With DFT (r2SCAN), we obtain for CaCu$_{3}$S$_{3}$(11-26) in R-3, No. 148 a γ$_{surf}$ of 0.48 J m⁻².